Calculated properties

formula; case; theory; remark; mean phonon-defect scattering rate τ⁻¹ at 0.5 THz from the force-constant perturbation VK alone [ns⁻¹]; mean phonon-defect scattering rate τ⁻¹ at 1 THz from the force-constant perturbation VK alone [ns⁻¹]
ZnO; substitutional Co on the Zn site (Co(Zn)), defect conc. 1E20/cm³, zero charge, 3 unpaired e⁻; PBEsol (partly with r2SCAN force constants) + T-matrix and Boltzmann transport; "the same calculation in r2SCAN missed its lab check; leaves out scattering by the defect's spin or reorientation; the change in the bonds probably reaches beyond the atoms calculated; the longest shear waves are probably too slow; sensitive to a small gap between the defect's levels"; 0.0022; 0.035